First-principles data

When V3GaC [Cmcm] is calculated with PET-MAD-S 1.6 (machine-learned potential), the G_Hill is 67.48 GPa, the polycrystalline Young's modulus (Hill) is 178.0 GPa, the Poisson's ratio (Hill) is 0.319, the longitudinal wave velocity of the polycrystalline aggregate is 6.250 km s⁻¹, the polycrystalline transverse sound velocity is 3.225 km s⁻¹ and the Θ_D (elastic) is 469.5 K.
We ran MACE-MPA-0 (machine-learned potential) on CoNi3TaGe [No. 156] and found that its G_Hill is 60.19 GPa, its polycrystalline Young's modulus (Hill) is 165.2 GPa, its elastic stiffness coefficient c11 is 336.5 GPa, its elastic stiffness coefficient c12 is 194.6 GPa, its elastic stiffness coefficient c13 is 149.3 GPa and its elastic stiffness coefficient c33 is 294.2 GPa.
We ran PET-OMat-S (machine-learned potential) on Zr3Ga4 [No. 71] and found that its G_Hill is 59.17 GPa, its polycrystalline Young's modulus (Hill) is 149.5 GPa, its Poisson's ratio (Hill) is 0.264, its longitudinal wave velocity of the polycrystalline aggregate is 5.170 km s⁻¹, its polycrystalline transverse sound velocity is 2.929 km s⁻¹ and its Θ_D (elastic) is 363.4 K.
When InGa3As2Sb2 [No. 25] is calculated with PET-OMat-S (machine-learned potential), the G_Hill is 28.50 GPa, the polycrystalline Young's modulus (Hill) is 71.26 GPa, the Poisson's ratio (Hill) is 0.250, the empirically estimated Vickers hardness is 4.304 GPa, the longitudinal wave velocity of the polycrystalline aggregate is 4.035 km s⁻¹ and the polycrystalline transverse sound velocity is 2.329 km s⁻¹.
When Mg3BN3 [No. 123] is calculated with WC, the G_Hill is 52.92 GPa, the polycrystalline Young's modulus (Hill) is 138.2 GPa, the elastic stiffness coefficient c11 is 272.8 GPa, the elastic stiffness coefficient c12 is 26.36 GPa, the elastic stiffness coefficient c13 is 50.93 GPa and the elastic stiffness coefficient c33 is 267.6 GPa.
We ran MACE-MPA-0 (machine-learned potential) on Rh3Cu2 [R-3m] and found that its G_Hill is 85.47 GPa, its polycrystalline Young's modulus (Hill) is 224.1 GPa, its elastic stiffness coefficient c11 is 342.6 GPa, its elastic stiffness coefficient c12 is 143.5 GPa, its elastic stiffness coefficient c13 is 119.5 GPa and its elastic stiffness coefficient c33 is 331.3 GPa.
When ordered Mg0.5Hg0.5S [No. 156] is calculated with MACE-MPA-0+D3(BJ) (machine-learned potential), the G_Hill is 12.76 GPa, the polycrystalline Young's modulus (Hill) is 35.59 GPa, the elastic stiffness coefficient c11 is 77.95 GPa, the elastic stiffness coefficient c12 is 52.36 GPa, the elastic stiffness coefficient c13 is 40.21 GPa and the elastic stiffness coefficient c33 is 83.78 GPa.
When YSc2ZnN [P4/mmm] is calculated with MACE-MPA-0 (machine-learned potential), the G_Hill is 60.79 GPa, the polycrystalline Young's modulus (Hill) is 150.2 GPa, the elastic stiffness coefficient c11 is 160.1 GPa, the elastic stiffness coefficient c12 is 73.19 GPa, the elastic stiffness coefficient c13 is 51.87 GPa and the elastic stiffness coefficient c33 is 176.3 GPa.
When BaNbO3 [No. 194] is calculated with SevenNet-l3i5 (machine-learned potential), the G_Hill is 56.47 GPa, the polycrystalline Young's modulus (Hill) is 148.9 GPa, the elastic stiffness coefficient c11 is 211.9 GPa, the elastic stiffness coefficient c12 is 95.79 GPa, the elastic stiffness coefficient c13 is 102.9 GPa and the elastic stiffness coefficient c33 is 203.9 GPa.
When WFeNi6 [No. 123] is calculated with PET-OMat-S (machine-learned potential), the G_Hill is 90.04 GPa, the polycrystalline Young's modulus (Hill) is 236.4 GPa, the elastic stiffness coefficient c11 is 294.5 GPa, the elastic stiffness coefficient c12 is 167.8 GPa, the elastic stiffness coefficient c13 is 175.0 GPa and the elastic stiffness coefficient c33 is 272.8 GPa.
We ran PET-OMat-S (machine-learned potential) on In4Al3NP6 [No. 160] and found that its G_Hill is 37.56 GPa, its polycrystalline Young's modulus (Hill) is 96.07 GPa, its elastic stiffness coefficient c11 is 126.8 GPa, its elastic stiffness coefficient c12 is 46.42 GPa, its elastic stiffness coefficient c13 is 39.58 GPa and its elastic stiffness coefficient c33 is 147.9 GPa.
When Hf4ZrCo5 [P4/mmm] is calculated with PET-OMat-S (machine-learned potential), the G_Hill is 56.57 GPa, the polycrystalline Young's modulus (Hill) is 149.4 GPa, the elastic stiffness coefficient c11 is 221.2 GPa, the elastic stiffness coefficient c12 is 92.94 GPa, the elastic stiffness coefficient c13 is 99.03 GPa and the elastic stiffness coefficient c33 is 225.4 GPa.
We ran PBEsol on NiPbCl6 [No. 148] and found that its G_Hill is 11.14 GPa, its polycrystalline Young's modulus (Hill) is 29.61 GPa, its elastic stiffness coefficient c11 is 42.18 GPa, its elastic stiffness coefficient c12 is 17.32 GPa and its elastic stiffness coefficient c13 is 23.20 GPa.
Experimentally, KCl (Fm-3m) has a shear modulus of 9.4 GPa (sylvite, 298 K, isotropic average), a Young's modulus of 24 GPa (298 K, forged single crystal), a C11 of 39.8 GPa (rock-salt, single crystal, 293 K), a C12 of 6.9 GPa (cubic, single crystal, 298 K, adiabatic), a C44 of 6.3 GPa (NaCl type, single crystal, 298 K) and a Poisson's ratio of 0.28. When B1 KCl is calculated with SevenNet-0 (machine-learned potential), the G_Hill is 6.65 GPa, the polycrystalline Young's modulus (Hill) is 17.08 GPa, the elastic stiffness coefficient c11 is 32.36 GPa, the elastic stiffness coefficient c12 is 3.67 GPa, the elastic stiffness coefficient c44 is 3.74 GPa and the Poisson's ratio (Hill) is 0.285.
We ran PET-OMat-S (machine-learned potential) on La4GeP2Se [P-1] and found that its G_Hill is 34.48 GPa, its polycrystalline Young's modulus (Hill) is 87.75 GPa, its maximum zone-centre vibrational frequency of the computational cell is 244.7 cm⁻¹, its E − E(P2/m ordering) is 11.61 meV/atom, its Poisson's ratio (Hill) is 0.273 and its longitudinal wave velocity of the polycrystalline aggregate is 4.450 km s⁻¹.
We ran PET-OMat-S (machine-learned potential) on Ta2CrRu [P4/mmm] and found that its G_Hill is 98.03 GPa, its polycrystalline Young's modulus (Hill) is 258.5 GPa, its elastic stiffness coefficient c11 is 400.4 GPa, its elastic stiffness coefficient c12 is 157.6 GPa, its elastic stiffness coefficient c13 is 151.8 GPa and its elastic stiffness coefficient c33 is 412.1 GPa.
When V3Cr3Ge2 [No. 25] is calculated with PET-OMat-S (machine-learned potential), the G_Hill is 107.3 GPa, the polycrystalline Young's modulus (Hill) is 272.9 GPa, the Poisson's ratio (Hill) is 0.272, the longitudinal wave velocity of the polycrystalline aggregate is 6.789 km s⁻¹, the polycrystalline transverse sound velocity is 3.802 km s⁻¹ and the Θ_D (elastic) is 540.1 K.
When Ru3Ni [No. 44] is calculated with SevenNet-0 (machine-learned potential), the G_Hill is 43.32 GPa, the polycrystalline Young's modulus (Hill) is 123.3 GPa, the Poisson's ratio (Hill) is 0.423, the longitudinal wave velocity of the polycrystalline aggregate is 5.346 km s⁻¹, the polycrystalline transverse sound velocity is 1.954 km s⁻¹ and the Θ_D (elastic) is 279.2 K.
When MnCo3Al2 [No. 164] is calculated with PET-OMat-S (machine-learned potential), the G_Hill is 102.3 GPa, the polycrystalline Young's modulus (Hill) is 258.3 GPa, the elastic stiffness coefficient c11 is 343.0 GPa, the elastic stiffness coefficient c12 is 112.5 GPa, the elastic stiffness coefficient c13 is 88.04 GPa and the elastic stiffness coefficient c33 is 366.0 GPa.
We ran PBEsol on Mg4La4Zn3CdIn4 [No. 215] (remark: doubtful: differences from other cells or methods may come from unequal k-meshes, smearings or other settings) and found that its G_Hill is 19.48 GPa, its polycrystalline Young's modulus (Hill) is 52.16 GPa, its elastic stiffness coefficient c11 is 72.28 GPa, its elastic stiffness coefficient c12 is 44.58 GPa and its elastic stiffness coefficient c44 is 24.49 GPa.
We ran PET-OMat-S (machine-learned potential) on Nb2Ru5Ni [Pmmm] and found that its G_Hill is 115.1 GPa, its polycrystalline Young's modulus (Hill) is 299.2 GPa, its Poisson's ratio (Hill) is 0.299, its longitudinal wave velocity of the polycrystalline aggregate is 6.108 km s⁻¹, its polycrystalline transverse sound velocity is 3.268 km s⁻¹ and its Θ_D (elastic) is 446.2 K.
When PbB2SnO6 [R-3] is calculated with MACE-MPA-0 (machine-learned potential), the G_Hill is 46.39 GPa, the polycrystalline Young's modulus (Hill) is 121.9 GPa, the elastic stiffness coefficient c11 is 221.8 GPa, the elastic stiffness coefficient c12 is 79.16 GPa, the elastic stiffness coefficient c13 is 79.83 GPa and the elastic stiffness coefficient c33 is 115.6 GPa.
We ran PET-OMat-S (machine-learned potential) on Ir5GaAl4 [P4/mmm] (on the lattice of Co5GaAl4) and found that its G_Hill is 193.3 GPa, its polycrystalline Young's modulus (Hill) is 511.2 GPa, its elastic stiffness coefficient c11 is 671.9 GPa, its elastic stiffness coefficient c12 is 382.8 GPa, its elastic stiffness coefficient c13 is 382.7 GPa and its elastic stiffness coefficient c33 is 676.3 GPa.
When Zn6SSe2Te3 [No. 38] is calculated with Stillinger-Weber (force field), the G_Hill is 32.45 GPa, the polycrystalline Young's modulus (Hill) is 85.72 GPa, the maximum zone-centre vibrational frequency of the computational cell is 412.0 cm⁻¹, the E − E(Pmm2 ordering) is 0.330 meV/atom, the Poisson's ratio (Hill) is 0.321 and the longitudinal wave velocity of the polycrystalline aggregate is 4.813 km s⁻¹.
We ran MACE-MPA-0 (machine-learned potential) on Zr2NiGa [No. 123] and found that its G_Hill is 28.80 GPa, its polycrystalline Young's modulus (Hill) is 79.37 GPa, its elastic stiffness coefficient c11 is 134.2 GPa, its elastic stiffness coefficient c12 is 87.65 GPa, its elastic stiffness coefficient c13 is 98.64 GPa and its elastic stiffness coefficient c33 is 143.0 GPa.
When CoNiRhSe4 [No. 8] is calculated with PET-OMat-S (machine-learned potential), the G_Hill is 30.14 GPa, the polycrystalline Young's modulus (Hill) is 80.89 GPa, the Poisson's ratio (Hill) is 0.342, the longitudinal wave velocity of the polycrystalline aggregate is 4.116 km s⁻¹, the polycrystalline transverse sound velocity is 2.018 km s⁻¹ and the Θ_D (elastic) is 261.4 K.
We ran MACE-MPA-0 (machine-learned potential) on PdPtFeTe6 [No. 149] and found that its G_Hill is 17.41 GPa, its polycrystalline Young's modulus (Hill) is 46.00 GPa, its elastic stiffness coefficient c11 is 100.7 GPa, its elastic stiffness coefficient c12 is 45.12 GPa, its elastic stiffness coefficient c13 is 27.05 GPa and its elastic stiffness coefficient c33 is 39.31 GPa.
We ran SevenNet-l3i5 (machine-learned potential) on Ga2Al4As5P [No. 156] and found that its G_Hill is 31.35 GPa, its polycrystalline Young's modulus (Hill) is 81.14 GPa, its elastic stiffness coefficient c11 is 111.0 GPa, its elastic stiffness coefficient c12 is 48.75 GPa, its elastic stiffness coefficient c13 is 36.17 GPa and its elastic stiffness coefficient c33 is 127.0 GPa.
When Be2Zn3Se2Te3 [No. 160] is calculated with PET-OMat-S (machine-learned potential), the G_Hill is 28.27 GPa, the polycrystalline Young's modulus (Hill) is 71.74 GPa, the elastic stiffness coefficient c11 is 90.81 GPa, the elastic stiffness coefficient c12 is 33.07 GPa, the elastic stiffness coefficient c13 is 27.63 GPa and the elastic stiffness coefficient c33 is 107.8 GPa.
We ran SevenNet-l3i5 (machine-learned potential) on wurtzite CdO (starting from the wurtzite structure) and found that its G_Hill is 19.79 GPa, its polycrystalline Young's modulus (Hill) is 55.66 GPa, its elastic stiffness coefficient c11 is 132.0 GPa, its elastic stiffness coefficient c12 is 91.87 GPa, its elastic stiffness coefficient c13 is 83.39 GPa and its elastic stiffness coefficient c33 is 112.8 GPa.
When Ta3Co7RuAl [No. 156] is calculated with PET-OMat-S (machine-learned potential), the G_Hill is 82.13 GPa, the polycrystalline Young's modulus (Hill) is 219.0 GPa, the elastic stiffness coefficient c11 is 380.7 GPa, the elastic stiffness coefficient c12 is 158.3 GPa, the elastic stiffness coefficient c13 is 140.1 GPa and the elastic stiffness coefficient c33 is 337.7 GPa.
We ran PET-OMAD-S+D3(BJ) (machine-learned potential) on AgNa4Cl5 [No. 71] and found that its G_Hill is 16.30 GPa, its polycrystalline Young's modulus (Hill) is 42.43 GPa, its Poisson's ratio (Hill) is 0.301, its longitudinal wave velocity of the polycrystalline aggregate is 4.330 km s⁻¹, its polycrystalline transverse sound velocity is 2.309 km s⁻¹ and its Θ_D (elastic) is 280.7 K.